With ωB97M-V//ωB97X-D3(BJ), we obtain for the gas-phase ion-pair process e⁻ + Ta(NH2)4 → Ta(NH2)3⁺ + NH2⁻ + e⁻ (remark: not checked against measurements) a reaction threshold energy from thermochemistry at 0 K of 8.94 eV. Calculations on dissociative ionization of gas-phase WF5(SH) by electron impact to give WF4(SH)⁺ + F + 2e⁻ with B2GP-PLYP-D3(BJ)//ωB97X-D3(BJ) (remark: not checked against measurements) yield a reaction threshold energy from thermochemistry at 0 K of 12.95 eV. Calculations on Br⁻ production by DEA to gas-phase HfCl2Br2 with HfCl2Br as the neutral fragment with PBE0-D3(BJ)//ωB97X-D3(BJ) (remark: not checked against measurements) yield a reaction threshold energy from thermochemistry at 0 K of 1.25 eV. Calculations on the gas-phase dissociative ionization e⁻ + CuCl(NMe3) → Cu(NMe3)⁺ + Cl + 2 e⁻ with r2SCAN-D4//ωB97X-D3(BJ) (remark: not checked against measurements) yield a reaction threshold energy from thermochemistry at 0 K of 10.83 eV. With ωB97M-V//ωB97X-D3(BJ), we obtain for O⁻ production by DEA to gas-phase NbO2(OH) with NbO(OH) as the neutral fragment (remark: not checked against measurements) a reaction threshold energy from thermochemistry at 0 K of 5.22 eV. With PBE0-D3(BJ)//ωB97X-D3(BJ), we obtain for the gas-phase dissociative electron attachment e⁻ + TiF3(NH2) → TiF3 + NH2⁻ (remark: not checked against measurements) a reaction threshold energy from thermochemistry at 0 K of 2.91 eV. Calculations on the gas-phase dissociative ionization e⁻ + AlH2(NEt2) → AlH(NEt2) + H⁺ + 2 e⁻ with CCSD(T)//ωB97X-D3(BJ) (remark: not checked against measurements) yield a reaction threshold energy from thermochemistry at 0 K of 17.26 eV. With PBE0-D3(BJ)//ωB97X-D3(BJ), we obtain for the gas-phase dissociative electron attachment e⁻ + Mo(EtCp)2H → Mo(EtCp)2⁻ + H (remark: not checked against measurements) a reaction threshold energy from thermochemistry at 0 K of 2.08 eV. Calculations on gas-phase dissociative attachment (e + Ge(NH2)3 → NH2⁻ + Ge(NH2)2) with CCSD(T)//ωB97X-D3(BJ) (remark: not checked against measurements) yield a reaction threshold energy from thermochemistry at 0 K of 0.72 eV. With CCSD(T)//ωB97X-D3(BJ), we obtain for the gas-phase ion-pair formation e⁻ + tBuSH → StBu⁺ (rearranged) + H⁻ + e⁻ (parent molecule: tert-butanethiol) (remark: not checked against measurements) a reaction threshold energy from thermochemistry at 0 K of 9.46 eV. With ωB97M-V//ωB97X-D3(BJ), we obtain for the gas-phase ion-pair formation e⁻ + SiF(NHMe) → Si(NHMe)⁺ + F⁻ + e⁻ (remark: not checked against measurements) a reaction threshold energy from thermochemistry at 0 K of 9.49 eV. With ωB97M-V//ωB97X-D3(BJ), we obtain for the gas-phase ion-pair formation e⁻ + InMe2(nBu) → InMe(nBu)⁺ + CH3⁻ + e⁻ (remark: not checked against measurements) a reaction threshold energy from thermochemistry at 0 K of 8.22 eV. Calculations on the gas-phase dissociative ionization e⁻ + IrMeCl2 → IrMeCl + Cl⁺ + 2 e⁻ with ωB97M-V//ωB97X-D3(BJ) (remark: not checked against measurements; a ground state's spin is unsure) yield a reaction threshold energy from thermochemistry at 0 K of 16.55 eV. Calculations on the gas-phase dissociative ionization e⁻ + Hf(NMe2)2(OMe) → Hf(NMe2)(OMe) + NMe2⁺ + 2 e⁻ with r2SCAN-D4//ωB97X-D3(BJ) (remark: not checked against measurements; a ground state's spin is unsure; the ion is taken intact, though it has a lower isomer) yield a reaction threshold energy from thermochemistry at 0 K of 12.59 eV. Calculations on the gas-phase dissociative ionization e⁻ + TaCl4(OPh) → TaCl4 + OPh⁺ + 2 e⁻ with PBE0-D3(BJ)//ωB97X-D3(BJ) (remark: not checked against measurements) yield a reaction threshold energy from thermochemistry at 0 K of 11.92 eV. With PBE0-D3(BJ)//ωB97X-D3(BJ), we obtain for the gas-phase dissociative electron attachment e⁻ + SO2Cl → SOCl⁻ + O (remark: not checked against measurements; a ground state's spin is unsure) a reaction threshold energy from thermochemistry at 0 K of 1.89 eV. With CCSD(T)//ωB97X-D3(BJ), we obtain for the gas-phase ion-pair formation e⁻ + BH(NMe2) → B(NMe2)⁺ + H⁻ + e⁻ (remark: not checked against measurements) a reaction threshold energy from thermochemistry at 0 K of 10.61 eV. With r2SCAN-D4//ωB97X-D3(BJ), we obtain for the gas-phase ion-pair formation e⁻ + IrMe(CO)3 → Ir(CO)3⁻ + CH3⁺ + e⁻ (remark: not checked against measurements) a reaction threshold energy from thermochemistry at 0 K of 10.00 eV. Calculations on the gas-phase dissociative ionization e⁻ + SiMe3(iBu) → SiMe2(iBu) + CH3⁺ + 2 e⁻ with ωB97M-V//ωB97X-D3(BJ) (remark: not checked against measurements) yield a reaction threshold energy from thermochemistry at 0 K of 13.73 eV. With ωB97M-V//ωB97X-D3(BJ), we obtain for the gas-phase ion-pair formation e⁻ + AlBr3(py) → AlBr3⁻ + pyridine⁺ + e⁻ (py: pyridine) (remark: not checked against measurements) a reaction threshold energy from thermochemistry at 0 K of 9.39 eV. With ωB97M-V//ωB97X-D3(BJ), we obtain for the gas-phase dissociative electron attachment e⁻ + GaHEt2 → GaEt2 + H⁻ (remark: not checked against measurements) a reaction threshold energy from thermochemistry at 0 K of 2.64 eV. Calculations on the gas-phase dissociative ionization e⁻ + MeOH → CH2OH + H⁺ + 2 e⁻ (parent molecule: methanol) with ωB97M-V//ωB97X-D3(BJ) yield a reaction threshold energy from thermochemistry at 0 K of 17.50 eV. With ωB97M-V//ωB97X-D3(BJ), we obtain for the gas-phase ion-pair dissociation e⁻ + BH2(OH2) → BH(OH2)⁺ + H⁻ + e⁻ (remark: not checked against measurements; the neutral has a lower form) a reaction threshold energy from thermochemistry at 0 K of 9.62 eV. With PBE0-D3(BJ)//ωB97X-D3(BJ), we obtain for the gas-phase ion-pair formation e⁻ + Ti(vinyl)Cl3 → Ti(vinyl)Cl2⁺ + Cl⁻ + e⁻ (remark: not checked against measurements) a reaction threshold energy from thermochemistry at 0 K of 8.31 eV. Calculations on the gas-phase dissociative ionization e⁻ + Ir(MeCp)(C2H4)2 → Ir(C2H4)2 + MeCp⁺ + 2 e⁻ with PBE0-D3(BJ)//ωB97X-D3(BJ) (remark: not checked against measurements; a ground state's spin is unsure) yield a reaction threshold energy from thermochemistry at 0 K of 11.63 eV. With B2GP-PLYP-D3(BJ)//ωB97X-D3(BJ), we obtain for the gas-phase dissociative electron attachment e⁻ + NbFCl2 → NbFCl + Cl⁻ (remark: not checked against measurements) a reaction threshold energy from thermochemistry at 0 K of 0.90 eV. Calculations on the gas-phase dissociative ionization e⁻ + W(C6H6)(CO)2 → W(C6H6)(CO) + CO⁺ + 2 e⁻ with PBE0-D3(BJ)//ωB97X-D3(BJ) (remark: not checked against measurements) yield a reaction threshold energy from thermochemistry at 0 K of 16.60 eV. With r2SCAN-D4//ωB97X-D3(BJ), we obtain for the gas-phase dissociative electron attachment e⁻ + RhCp(CO)(py) → Rh(CO)(py)⁻ (rearranged) + Cp (py: pyridine) (remark: not checked against measurements) a reaction threshold energy from thermochemistry at 0 K of 1.45 eV. Calculations on the ScH(OH)⁻ + H dissociation channel of electron attachment to an isolated ScH2(OH) molecule with PBE0-D3(BJ)//ωB97X-D3(BJ) (remark: not checked against measurements) yield a reaction threshold energy from thermochemistry at 0 K of 2.27 eV. With CCSD(T)//ωB97X-D3(BJ), we obtain for the WHF4⁻ + F dissociation channel of electron attachment to an isolated WHF5 molecule (remark: not checked against measurements) a reaction threshold energy from thermochemistry at 0 K of 1.87 eV. Calculations on the gas-phase dissociative ionization e⁻ + CrOF3 → CrOF2⁺ + F + 2 e⁻ with CCSD(T)//ωB97X-D3(BJ) (remark: not checked against measurements; some of this molecule's thresholds have a large triples correction; spin-contaminated) yield a reaction threshold energy from thermochemistry at 0 K of 14.86 eV. Calculations on the gas-phase dissociative ionization e⁻ + GeCl2(OiPr) → GeCl(OiPr)⁺ + Cl + 2 e⁻ with PBE0-D3(BJ)//ωB97X-D3(BJ) (remark: not checked against measurements) yield a reaction threshold energy from thermochemistry at 0 K of 11.19 eV.